Calculated properties

1. Cd2MnTe3 (space group #44), temperature: 300: Boltzmann equation in the hybrid HSE06 mean width of the phonons, as a share of their frequency, in HSE06 at 300 K 1.6 %, share of the lattice thermal conductivity that is tunnelling between modes at 300 K by the Boltzmann equation in HSE06 1.14 %
2. Ca5VO6 (space group C2/m), temperature: 300: Boltzmann equation in the hybrid HSE06 mean width of the phonons, as a share of their frequency, in HSE06 at 300 K 1.4 %
3. Ag2GeS3 (space group #36): Boltzmann equation in the hybrid HSE06 mean width of the phonons, as a share of their frequency, in HSE06 at 300 K 8.2 %
4. NbO6TeTl (space group #46): Boltzmann equation in the hybrid HSE06 mean width of the phonons, as a share of their frequency, in HSE06 at 300 K 14.7 %
5. double perovskite MnNiO6Y2, temperature: 300: Boltzmann equation in the hybrid HSE06 mean width of the phonons, as a share of their frequency, in HSE06 at 300 K 1.7 %, share of the lattice thermal conductivity that is tunnelling between modes at 300 K by the Boltzmann equation in HSE06 6.00 %